{"compound": "WAu4", "space_group": "I4/m", "method": "r2SCAN-L", "calculated band gap [eV]": 0.0}